Computed values

Crystal	Symmetry	Case	Method	Remark	Result
H$_3$PO$_4$ attack on a Si(OH)$_2$F-OSi(OH)$_3$ cluster representing SiO$_2$ with Si–O bond rupture in aqueous medium	-	no explicit water beyond the model, etchant concentration 1 mol·L⁻¹, associative mechanism	r2SCAN-D4/SMD//B3LYP-D4	this method missed its lab check	Gibbs energy of the reactant complex relative to the separated reactants (25 °C) -5.9 kJ/mol; Gibbs energy of the first transition state relative to the separated reactants (Si-O forms, 25 °C) 23.8 kJ/mol; Gibbs energy of the first intermediate relative to the separated reactants (adduct, 25 °C) 16.6 kJ/mol; Gibbs energy of the second transition state relative to the separated reactants (H transfer, 25 °C) 52.1 kJ/mol; Gibbs energy of the second intermediate relative to the separated reactants (adduct, 25 °C) 50.9 kJ/mol; Gibbs energy of the third transition state relative to the separated reactants (Si-O breaks, 25 °C) 53.4 kJ/mol
one Sn_Ti substitutional defect at 0.2 Å depth under the TiN(100) surface	-	tin relaxes away from the ideal site	rev-vdW-DF2	-	height of Sn above the clean surface's top atoms 1.01 Å; displacement of Sn from the lattice site 1.18 Å; distance from Sn to the nearest N 2.39 Å; Bader charge of Sn 1.10 e; largest displacement of a host atom 0.09 Å
glassy GeSe$_2$	-	reaction Se-Se + H2S → Se-SH + H-Se of one molecule with one Se-Se bond, at the bond with the lowest TS energy found	rev-vdW-DF2 on r2SCAN+rVV10 geometries	barely checked against measurements; a learned potential made the glass; probably about 0.2 eV too low, to judge by coupled cluster on molecules; a higher saddle may lie on the way	activation barrier (from the molecule's lowest state beside the bond) 1.09 eV
wurtzite AlN	P63mc	C on N's site next to Ga on Al's site, charge 0, spin 1/2, about C1 symmetry, nucleus: Al with 3 N at 1.88 to 1.91 Å and 1 C at 1.94 Å, 1.94 Å from the atom with the most spin	DFT-HSE06	the isotropic part lacks core polarization	principal ²⁷Al hyperfine value (smallest in size) -14.1 MHz; principal ²⁷Al hyperfine value (middle in size) -22.4 MHz; principal ²⁷Al hyperfine value (largest in size) -23.4 MHz
C vacancy with added 3 H near the interface of nitrided SiO2 on the polar faces of 4H-SiC	-	4H-SiC (0001) Si-face/SiO$_2$ after nitridation, interface 1, 3.8 Å into the 4H-SiC	HISS	one site in one model; not checked against measurements	binding energy (positive if bound) relative to 3 free H atoms (Fermi level at the CBM of 4H-SiC) 6.47 eV
otherwise hydrogen-terminated diamond(111)	-	reaction PH3(g) → PH2* + H* (dissociative adsorption) at two neighbouring top atoms (bare C and bare C), 0.88 nm² supercell	rev-vdW-DF2//r2SCAN+rVV10	not checked against measurements; a structure isn't fully relaxed; its electronic state is in doubt	adsorption energy before reaction (negative if bound) -0.28 eV; reaction energy (from the separated reactants to the product) -3.46 eV
non-crystalline In-Ga oxide of metal composition In:Ga = 1:2	-	O atom (bonded to 1 In and 2 Ga; 2.51 Å from the defect) at an O vacancy (charge +2; the missing O was bonded to 1 In and 2 Ga; nearest metals Ga at 1.7 Å, Ga at 2.0 Å, In at 2.5 Å, Ga at 3.0 Å and Ga at 3.0 Å)	DFT-r2SCAN	such values missed their lab check; a learned potential made the glass	quadrupole coupling C_Q of ¹⁷O 4.72 MHz; field-gradient asymmetry η 0.83
isolated Co_ad on Mo(110) (biaxial tension, ε = 1.5%)	-	-	r2SCAN+rVV10	not checked against measurements; functionals disagree on its spin	hopping diffusion barrier in the easiest direction 0.404 eV
Co2Si	Pnma	randomly placed Si vacancies, 3.1 per 100 lattice sites, or 9% of the Si sites, begun with parallel moments, atoms at rest, averaged over directions	r2SCAN + Kubo-Greenwood on PBEsol geometries	may be somewhat high, as the method gives the perfect crystal a resistivity too; unreliable and perhaps mostly an artifact, as the method gives even the perfect crystal a sizable resistivity; the host has few or slow carriers, so it may be off severalfold; any ferromagnetism of this host is weak, and may not be real; this functional tends to overestimate metals' moments	residual resistivity of one spin channel alone (spin parallel to the starting moments) 99 μΩ cm; residual resistivity of one spin channel alone (spin antiparallel to the starting moments) 370 μΩ cm
dried a-SiO$_2$ with strained, exposed Si atoms and 1.4 free OH groups per nm²	-	O atom (bonded to C and Si; accepting an H bond from O; one of 3 alike) of intact adsorbed (3-aminopropyl)triethoxysilane, areal coverage of 0.69 per square nanometer	HSE06 ΔSCF on r2SCAN+rVV10 geometries	not checked against measurements; one small patch, and a learned potential made the glass; the surface is metastable, as it has a lower form	core-level O 1s binding-energy shift (relative to O bonded to C and Si in gaseous APTES) 0.89 eV
subsurface F interstitial in Cu(100)	-	1.7 F/nm², most stable site at a depth of 2.15–4.3 Å	BEEF-vdW on rescaled rev-vdW-DF2 geometries	the same calculation in rev-vdW-DF2 missed its lab check on pure metals	absorption energy (F taken from gaseous HF minus ½ H2, negative if exothermic) 2.49 eV
ZrO$_2$ in the tetragonal P42/nmc structure with V replacing 3.12% of the cations and N replacing 1.56% of the anions	-	no applied stress, one SQS realization with cell contents Zr$_{31}$VO$_{63}$N	HSE06 on r2SCAN+rVV10 geometries	the same calculation in r2SCAN+rVV10 missed its lab check	energy relative to the polar Pca21 phase 21.4 meV per formula unit
θ-Al$_2$O$_3$	No. 12	vacancy–Hf complex (V$_{\mathrm{Al}}$–Hf$_{\mathrm{Al}}$), charge 0, spin 1, on the Al site with 4 O at a mean 1.77 Å and the Al site with 4 O at a mean 1.77 Å, about Cs symmetry, nucleus: Al with 6 O at 1.86 to 2.02 Å, 1.89 Å from the atom with the most spin, mean of 2 alike	PBEsol on HSE06 geometries	the ground state is unsure	quadrupole coupling eQVzz/h of ²⁷Al 3.09 MHz; net spin on the atom (in its Voronoi cell) -0.005 electrons
AlH(CH$_3$) on RuAl(100) with Al termination and an F precoverage of 13.0 per nm²	-	supercell area of 1.07 nm²	rev-vdW-DF2	this method missed its lab check on clean surfaces; a bond is so stretched that an adsorbate may be little more than its pieces; the layer rearranges into a higher form than its reference, and a lower one may exist; it binds differently on the clean surface	change in adsorption energy from the clean surface (positive if weaker) -3.01 eV
transition state in the aqueous cleavage of the Si-O bond of Si(GeH3)3-OH (a cluster model of SiGe) by H3PO4	-	3 further explicit waters, etchant at 1 mol/L, direct path with no adduct; at this point: Si-O forms, Si-O breaks and H transfer	ωB97M-V/SMD//B3LYP-D4	-	Si-O Wiberg bond order (bond to the leaving group) 0.50; intrinsic atomic orbital charge on the central Si 0.57 e; intrinsic atomic orbital charge on the leaving O -0.80 e; Si-O Wiberg bond order (forming bond) 0.23
α-MoO$_3$	No. 62	Br atom occupying an O lattice site (Br$_{\mathrm{O}}$), at the 4c position, 1 × Mo at ⟨d⟩ = 1.67 Å	DD-RSH-CAM	a lower state may be missing; the carriers may be the host's own; a further charge may be stable; this method missed its lab check	highest stable charge 1 e